First-principles data

Formula  Symmetry  Case  Method  Remark  Eb for p-type limit, EF = Ev (positive = bound) [eV]
wurtzite AlN  P63mc  C on N's site next to a vacancy of N  hybrid DFT (HSE06)  C_N(+5) may not be converged  -1.22